Calculated properties

r2SCAN gives Nb<sub>3</sub>Ta (P2/m) a mean Nb-site bond distance (CN = 8) of 2.860 angstrom.